* rutile (TiO2), point defect Mo_Ti, charge -1, spin 3/2, about D2h symmetry, nucleus: Ti with 6 O at 1.90 to 2.01 Å, 2.95 Å from the atom with the most spin, mean of 2 alike: PBEsol on HSE06 geometries (remark: not checked against measurements) quadrupole coupling constant eQV_zz/h for titanium-47 20.8 MHz